Crystal & System & Theory & Remark & Diffusion barrier of the Mo self-interstitial along [$\bar{1}$11] [eV] & Diffusion barrier of the Mo self-interstitial along [1$\bar{1}$2] [eV] \\
\hline
Mo self-diffusion along the coincidence interface of Mo(110) with Ta-terminated WC-type TaN(0001) & near-coincidence 15:14 cell, rotated through 0.4°, TaN layer under 1.4% and -0.7% in-plane strain & RPBE & the same calculation in r2SCAN missed its lab check; an idealized interface; metastable, as the host can rebuild around the defect & 0.78 & 0.39 \\